compound, symmetry, case, method, remark, result
"tetragonal (P42/nmc) ZrO2 co-doped with Y on 3.12% and Gd on 3.12% of the cation sites, with compensating vacancies on 1.56% of the O sites", -, "fully relaxed, single Zr30YGdO63 SQS", r²SCAN+rVV10, -, ECN(O) 3.4; average bond length of O 2.167 Å
"C54-TiSi2(111) surface step SiH2Cl2(a) → SiH2Cl(a) + Cl(a) (Si-terminated, 3.7 N(CH3)2/nm² preadsorbed)", -, simulation cell of 1.36 nm² in the surface plane, harmonic transition-state theory on r²SCAN+rVV10//rev-vdW-DF2, "the same calculation in rev-vdW-DF2 missed its lab check on clean surfaces' barriers; the layer rearranges into a higher form than its reference, and a lower one may exist; any barrier to entering the layer is left out", "log10 of the reactive sticking coefficient at 300 °C, neglecting site blocking by the layer -11.0"
"amorphous mixed oxide of indium, gallium and zinc in the atomic proportions 2:3:1", -, "O atom (bonded to 3 Ga; 3.16 Å from the defect) at an O vacancy (charge +2; the missing O was bonded to 1 In and 2 Ga; nearest metals In at 2.0 Å, Ga at 2.3 Å, Ga at 2.5 Å, Ga at 3.5 Å and Ga at 3.7 Å)", HSE06 on r²SCAN geometries, such values missed their lab check; a learned potential made the glass; includes a lasting rearrangement of the glass, oxygen-17 quadrupolar coupling C_Q 5.43 MHz
near-interfacial oxygen vacancy in the Si2N2O/Si(001) system, -, "1.9 Å deep in the a-Si2N2O layer measured from interface 1, bonded to 2 Si", HISS, one site in one model; shallow levels aren't counted, stable defect charge state q from VBM to CBM of Si 0.00 e
"yttrium and vanadium co-doped Hf0.5Zr0.5O2, antipolar orthorhombic phase (Pbca), at 9.38% and 9.38% of cation sites, respectively", -, "fully relaxed, single Hf13Zr13Y3V3O64 SQS", r²SCAN+rVV10, -, "mean Y charge state from Bader partitioning, positive for electron loss 2.25 e; mean Hf charge state from Bader partitioning, positive for electron loss 2.72 e; mean Zr charge state from Bader partitioning, positive for electron loss 2.69 e; mean V charge state from Bader partitioning, positive for electron loss 2.34 e; mean O charge state from Bader partitioning, positive for electron loss -1.31 e"
first transition state in the aqueous cleavage of the Si-O bond of Si(OH)3-OSi(CH3)3 (a cluster model of a silylated oxide or low-k film) by OH⁻, -, "3 further explicit waters, etchant at 1 mol/L, associative path; at this point: Si-O forms", ωB97M-V/SMD//B3LYP-D4, -, WBI of the Si–O bond to the leaving group 0.66; q_IAO(central Si) 1.88 e; IAO-derived partial atomic charge on the O being displaced -1.02 e; Wiberg bond order (WBO) of the forming silicon–oxygen bond 0.23
"(Sr, Zr)-codoped w-AlN with Sr on 12.5% and Zr on 12.5% of cation sites", -, "zero external stress, single Al36Sr6Zr6N48 SQS cell, concerted ferroelectric switching via layered hexagonal geometry", HSE06 on r²SCAN+rVV10 geometries, -, calculated band gap (at the transition state) 2.86 eV
"amorphous mixed oxide of indium, gallium and zinc in the atomic proportions 1:4:1", -, "O atom (bonded to 3 Ga; 3.28 Å from the defect) at an O vacancy (charge +2; the missing O was bonded to 3 In and 1 Ga; nearest metals In at 2.4 Å, In at 2.5 Å, In at 2.5 Å, Ga at 2.5 Å and Ga at 3.2 Å)", LAK on r²SCAN geometries, such values missed their lab check; a learned potential made the glass; includes a lasting rearrangement of the glass, oxygen-17 quadrupolar coupling C_Q 3.14 MHz
bond-breaking step that turns adsorbed Hf(NH2)F3 into adsorbed Hf(NH2)F2 plus fluorine adatom on Hf/N-terminated HfN(100), -, -, optB88-vdW//rev-vdW-DF2, the same calculation in rev-vdW-DF2 missed its lab check, "intrinsic activation energy of the surface step, from the adsorbed reactant 1.23 eV"
α-quartz SiO2, P3221, "complex of S replacing O and Sn replacing Si, charge +1, spin 1/2, about C1 symmetry, nucleus: Si with 3 O at 1.58 to 1.59 Å and 1 S at 2.17 Å, 2.17 Å from the atom with the most spin", DD-PBE0 on HSE06 geometries, -, net unpaired spin inside the atomic Voronoi polyhedron 0.000 electrons
tetragonal SrTiO3, I4/mcm, "Au replacing Ti, charge -2, spin 1/2, about C1 symmetry, nucleus: Ti with 6 O at 1.84 to 2.07 Å, 3.87 Å from the atom with the most spin", HSE06, this charge is never the stable one; some of the distortion may be the host's own, net unpaired spin inside the atomic Voronoi polyhedron 0.027 electrons; site-projected net spin of s character (PAW sphere) 0.002 electrons; spin-up minus spin-down p occupation in the atom's PAW sphere 0.004 electrons; d contribution to the site's PAW-sphere spin magnetisation 0.028 electrons
Ca/Nb co-doped tetragonal HfO2 (P42/nmc) with 3.12% Ca and 6.25% Nb on the cation sites, -, "fully relaxed, single Hf29Nb2CaO64 SQS", r²SCAN+rVV10, "this method missed its lab check; the tetragonal cell is distorted, and is tetragonal only on average", energy above the polar orthorhombic phase (Pca2_1) 52.2 meV per formula unit
NiSi2, Fm-3m, "cleavage fracture on (100) planes, fluorite type, stepped separation surface, surface cell 5.38 × 5.38 Å", r²SCAN, not checked against measurements, "Griffith work of fracture after relaxation (both fracture surfaces together, lowest-energy structure identified by r2SCAN) 2.98 J m⁻²"
a P vacancy with added F near the interface of Al2O3 on In-terminated InP(001), -, "2.0 Å into the InP from interface 1, the upper cation-terminated (001) face of InP against Al2O3", r²SCAN, one site in one model; not checked against measurements, "E_bind of F (isolated-atom reference, positive = stable against loss of the atom), same charge +2 with and without the atom 5.71 eV"
In diffusion in bulk hcp Ru, -, -, RPBE, the same calculation in r2SCAN missed its lab check, sum of migration energy and any defect formation energy 4.43 eV
P21/c ZrO2 co-doped with 6.25% Y on the cation sublattice and 3.12% H on the anion sublattice, -, "fully relaxed, single Zr30Y2O62H2 SQS", LDA, not checked against measurements, average ion-clamped dielectric constant ε∞ 5.23
β-Si3N4(0001) covered with NH2 (6.0 nm⁻²) and NH (6.0 nm⁻²), -, "band of the antisymmetric Si-N stretch of NH2 bonded to two Si (mixed with the bend of NH bonded to two Si; 2 modes per cell) at the reacting site after the step N-MoF5* + NH3 → N-MoF4(NH2)* + HF (earlier: MoF6 binds at N-H and loses F as HF; one surface proton had also moved), lateral cell size 1.5 nm²", PBEsol, the product may have lower forms, avg. bond length (stretching bonds) 1.822 Å
ordered Hf0.5Zr0.5O2, Pc, "complex of Mg replacing Hf and interstitial H, polar orthorhombic phase, Hf and Zr in alternate (001) planes, charge 0, spin 1/2, about C1 symmetry, nucleus: O with 2 Hf at 2.02 to 2.22 Å and 1 Zr at 2.17 Å, 2.59 Å from the atom with the most spin", r²SCAN on HSE06 geometries, this charge is never the stable one; in a test radical the isotropic part was over 25% off the all-electron value, a_iso(¹⁷O) -18.4 MHz; uniaxial hyperfine constant b of the oxygen-17 nucleus (A∥ = a + 2b) -15.7 MHz
near-interfacial oxygen vacancy in the HfSiO4/Si(001) system, -, "7.4 Å into the amorphous HfSiO4 from interface 2, the lower (001) face of Si against HfSiO4, at a site bonded to 1 Hf + 1 Si, Fermi level at the VBM of Si, against O2 molecules", HSE06, one site in one model; not converged with the cell's size; a lower structure may be missing; not checked against measurements, formation energy (q = +2) 5.50 eV
"first Si-N cleavage intermediate (silicon nitride cluster model Si(NHSiH3)2(NH2)-NH2, etchant H3PO4, aqueous)", -, "3 further explicit waters, etchant at 1 mol/L, associative path; at this point: adduct", ωB97M-V/SMD//B3LYP-D4, -, WBI of the Si–N bond to the leaving group 0.74; q_IAO(central Si) 1.71 e; IAO-derived partial atomic charge on the N being displaced -1.00 e; Wiberg bond order of the new Si–O bond 0.46
polar orthorhombic (Pca21) HfO2 with Ba on 6.25% of the cation sites and Ta on 12.5% of the cation sites, -, "fully relaxed, single Hf26Ta4Ba2O64 SQS", HSE06 on r²SCAN+rVV10 geometries, not checked against measurements, calculated band gap (counting any defect levels) 4.51 eV
"amorphous mixed oxide of indium, gallium and zinc in the atomic proportions 3:2:1", -, "O atom (bonded to 1 In, 1 Ga and 1 Zn; to 2 In, 1 Ga and 1 Zn without the defect; 3.78 Å from the defect) at an O vacancy (charge 0; the missing O was bonded to 3 In and 1 Zn; nearest metals In at 1.9 Å, Zn at 1.9 Å, In at 2.1 Å, In at 3.2 Å and Zn at 3.5 Å)", r²SCAN, such values missed their lab check; a learned potential made the glass; it may ionize in a larger cell, oxygen-17 quadrupolar coupling C_Q 4.38 MHz; quadrupolar asymmetry parameter ηQ 0.81
reaction [Ru(H2O)6]²⁺(aq) + I⁻(aq) ⇌ [RuI(H2O)5]⁺(aq) + H2O, -, -, PBE0-D3(BJ)/SMD//B3LYP-D4 with 12 explicit outer waters, the same calculation in ωB97M-V/SMD missed its lab check; the method's mean absolute error on like measurements is 3.3 log units; a structure keeps a stray imaginary mode, lg K for complex formation at 25 °C 1.7
wurtzite GaN, -, "complex of Sc replacing Ga and interstitial H, ground-state structure at each charge state q", r²SCAN, not checked against measurements, "lowest principal value of the force dipole tensor at defect charge q = +1, Fermi level at the top of the valence band (positive when it dilates the crystal) 7.5 eV; intermediate principal component of the defect elastic dipole in charge state +1, Fermi energy at the valence-band maximum, positive for a defect that expands the host 11.3 eV; highest principal component of the elastic dipole tensor, P_max (charge state +1, Fermi level at the valence band maximum, positive for expansion of the host) 13.7 eV"